compound  symmetry  method  bulk modulus [GPa]
monoclinic AlGa₃Te₃Se  Cm, no. 8  MACE-MPA-0+D3(BJ) (machine-learned potential)  34
Au5Cu3  P4/mmm  HSE06  141
Ni3Ag3Ga2  Pmmm  MACE-MPA-0 (machine-learned potential)  120
tetragonal Sr₆CSeCl₆  P4/mmm, no. 123  SevenNet-0 (machine-learned potential)  37
tetragonal Au₄Cu₃Hg  I4/mmm, no. 139  PBEsol  156
rhombohedral Hg₇S₅SeTe  R3m, no. 160  Stillinger-Weber (force field)  61
TaCoPtAl5  Pmm2  SOGGA11  133
RaCrS2  P4/nmm  r2SCAN  55
tetragonal ordered ZnS₀.₅Se₀.₅  I4̄2d, no. 122  PET-OMat-S (machine-learned potential)  62
tetragonal Nb₃Cu  P4/nmm, no. 129  PET-OMat-S (machine-learned potential)  161
hexagonal Cr₄Al₂₃  P6₃/mmc, no. 194  PBEsol  107
trigonal BeCd₅S₄Te₂  P3m1, no. 156  MACE-MPA-0 (machine-learned potential)  46